Simulation summary

CCSD(T)//ωB97X-D3(BJ) predicts that the vapor-phase protolysis RuOF4 + HN(CH3)2 -> RuO(N(CH3)2)F3 + HF (remark: the same calculation in ωB97M-V missed its lab check on activation energies; its basis overbinds saddles with such heavy atoms, so the barrier is probably too low) has a singlet TS enthalpy relative to isolated reactants (T = 298 K) of -78.1 kJ/mol. ωB97M-V//ωB97X-D3(BJ) gives the protonolysis reaction MoOCl3(g) + HCOOH(g) → MoO(HCOO)Cl2(g) + HCl(g) (remark: this method missed its lab check on activation energies) an activation enthalpy at 298 K relative to the separated reactants on the doublet surface of -13.0 kJ/mol. PW6B95-D3(BJ)//ωB97X-D3(BJ) gives the protonolysis reaction Ta(CH3)2Cl2F(g) + HF(g) → Ta(CH3)Cl2F2(g) + CH4(g) (remark: the same calculation in ωB97M-V missed its lab check on activation energies) a singlet TS enthalpy relative to isolated reactants (T = 298 K) of 13.7 kJ/mol. ωB97M-V//ωB97X-D3(BJ) predicts that the protonolysis reaction W(OH)Cl5(g) + H2O(g) → W(OH)2Cl4(g) + HCl(g) (remark: this method missed its lab check on activation energies) has a singlet TS enthalpy relative to isolated reactants (T = 298 K) of 59.4 kJ/mol. ωB97M-V//ωB97X-D3(BJ) predicts that gas-phase protolytic ligand exchange between Al(CH3)2Cl and (CH3)2NNH2 forming Al(CH3N(CH3)NH)(CH3)Cl and CH4 (remark: this method missed its lab check on activation energies) has a singlet TS enthalpy relative to isolated reactants (T = 298 K) of 10.3 kJ/mol. PW6B95-D3(BJ)//ωB97X-D3(BJ) gives the abstraction RhH(CO)4(g) + Br(g) → Rh(CO)4(g) + HBr(g) (remark: the same calculation in ωB97M-V missed its lab check on activation energies) an activation enthalpy at 298 K relative to the separated reactants on the doublet surface of -43.5 kJ/mol. r²SCAN-D4//ωB97X-D3(BJ) gives the gas-phase protolysis W((CH3)3CN)2(N(CH3)2)2 + N2H4 → W((CH3)3CN)2(N(CH3)2)(NH2NH) + HN(CH3)2 (remark: the same calculation in ωB97M-V missed its lab check on activation energies) a singlet TS enthalpy relative to isolated reactants (T = 298 K) of 25.3 kJ/mol. PW6B95-D3(BJ)//ωB97X-D3(BJ) gives the protonolysis reaction NbF5(g) + HBr(g) → NbBrF4(g) + HF(g) (remark: the same calculation in ωB97M-V missed its lab check on activation energies) a singlet TS enthalpy relative to isolated reactants (T = 298 K) of 30.1 kJ/mol. CCSD(T)//ωB97X-D3(BJ) gives gas-phase Cl2 activation by RhCl3 through oxidative addition to yield RhCl5 (remark: the same calculation in ωB97M-V missed its lab check on activation energies; a ground state's spin is unsure; a large T1 diagnostic; part of the path wasn't followed, so the barrier may be higher; its basis overbinds saddles with such heavy atoms, so the barrier is probably too low) an activation enthalpy at 298 K relative to the separated reactants on the triplet surface of 35.0 kJ/mol. CCSD(T)//ωB97X-D3(BJ) predicts that gas-phase protolytic ligand exchange between IrCl3 and HN(CH3)2 forming Ir(N(CH3)2)Cl2 and HCl (remark: the same calculation in ωB97M-V missed its lab check on activation energies; strong spin-orbit coupling is left out; its basis overbinds saddles with such heavy atoms, so the barrier is probably too low) has a singlet TS enthalpy relative to isolated reactants (T = 298 K) of -16.6 kJ/mol. PBE0-D3(BJ)//ωB97X-D3(BJ) predicts that the protonolysis reaction TaCl4F(g) + HF(g) → TaCl3F2(g) + HCl(g) (remark: the same calculation in ωB97M-V missed its lab check on activation energies) has a singlet TS enthalpy relative to isolated reactants (T = 298 K) of -8.1 kJ/mol. r²SCAN-D4//ωB97X-D3(BJ) predicts that the gas-phase protolysis Ti(N(CH3)2)3Cp + CH3OH → Ti(N(CH3)2)2(CH3O)Cp + HN(CH3)2 (remark: the same calculation in ωB97M-V missed its lab check on activation energies) has a singlet TS enthalpy relative to isolated reactants (T = 298 K) of 6.4 kJ/mol. ωB97M-V//ωB97X-D3(BJ) predicts that the protonolysis reaction BI(CH3)2(g) + HI(g) → BI2CH3(g) + CH4(g) (remark: this method missed its lab check on activation energies) has a singlet TS enthalpy relative to isolated reactants (T = 298 K) of 98.2 kJ/mol. PBE0-D3(BJ)//ωB97X-D3(BJ) gives the gas-phase ligand exchange Ru(acac)2(CO)2 + SiH(CH3)3 → RuH(acac)(CO)2 + Si(CH3)3(OC(CH3)(CHC(CH3)(O))) (acac: acetylacetonate) (remark: not checked against measurements; part of the path wasn't followed, so the barrier may be higher) a singlet TS enthalpy relative to isolated reactants (T = 298 K) of 69.5 kJ/mol. PW6B95-D3(BJ)//ωB97X-D3(BJ) predicts that the gas-phase protolysis W((CH3)3CN)2(N(CH3)2)2 + CH3OH → W((CH3)3CN)2(N(CH3)2)(CH3O) + HN(CH3)2 (remark: the same calculation in ωB97M-V missed its lab check on activation energies) has a singlet TS enthalpy relative to isolated reactants (T = 298 K) of 6.5 kJ/mol. CCSD(T)//ωB97X-D3(BJ) gives the protonolysis reaction GeH2(OCH3)2(g) + CH3OH(g) → GeH(OCH3)3(g) + H2(g) (remark: the same calculation in ωB97M-V missed its lab check on activation energies; its basis overbinds saddles with such heavy atoms, so the barrier is probably too low) a singlet TS enthalpy relative to isolated reactants (T = 298 K) of 140.9 kJ/mol. PW6B95-D3(BJ)//ωB97X-D3(BJ) predicts that gas-phase CH3OH activation by Ir(CH2CHCH2)(CO)3 through oxidative addition to yield IrH(CH2CHCH2)(CH3O)(CO)3 (remark: the same calculation in ωB97M-V missed its lab check on activation energies) has a singlet TS enthalpy relative to isolated reactants (T = 298 K) of 195.8 kJ/mol. PBE0-D3(BJ)//ωB97X-D3(BJ) predicts that the gas-phase silylation Co(acac)2 + SiHCl3 → Co(SiCl3)(acac) + Hacac (Hacac: acetylacetone (enol), acac: acetylacetonate) (remark: not checked against measurements; the saddle lies below the separated products) has a transition-state enthalpy relative to the free reactants at 298 K for the quartet pathway of 116.1 kJ/mol. ωB97M-V//ωB97X-D3(BJ) gives the protonolysis reaction HfFI3(g) + HI(g) → HfI4(g) + HF(g) (remark: this method missed its lab check on activation energies) a singlet TS enthalpy relative to isolated reactants (T = 298 K) of 47.9 kJ/mol. PBE0-D3(BJ)//ωB97X-D3(BJ) predicts that the gas-phase insertion SiH2I2 + SiF2 → SiH2ISiF2I (remark: the same calculation in ωB97M-V missed its lab check on activation energies) has a singlet TS enthalpy relative to isolated reactants (T = 298 K) of 28.6 kJ/mol. ωB97M-V//ωB97X-D3(BJ) gives the gas-phase reaction Mo((CH3)3CN)2(N(CH3)2)2 + SiH3OH → Mo((CH3)3CN)2(N(CH3)2)(OSiH3) + HN(CH3)2 (second reactant: a molecular model of a lone silanol, in its smallest model; surface modeled: silica) (remark: not checked against measurements) a singlet TS enthalpy relative to isolated reactants (T = 298 K) of -14.6 kJ/mol. ωB97M-V//ωB97X-D3(BJ) gives the gas-phase ligand exchange TiF4 + GeH4 → TiHF3 + GeH3F (remark: not checked against measurements) a singlet TS enthalpy relative to isolated reactants (T = 298 K) of 137.1 kJ/mol. ωB97M-V//ωB97X-D3(BJ) predicts that the gas-phase oxidative addition Cu(acac) + CH3CH2I → Cu(C2H5)(acac)I (acac: acetylacetonate) (remark: this method missed its lab check on activation energies; backside and radical paths weren't searched) has a singlet TS enthalpy relative to isolated reactants (T = 298 K) of -22.5 kJ/mol. PW6B95-D3(BJ)//ωB97X-D3(BJ) gives the gas-phase addition of HBr to MoO2Cl2 to form MoO(OH)BrCl2 (remark: not checked against measurements) a singlet TS enthalpy relative to isolated reactants (T = 298 K) of 54.2 kJ/mol.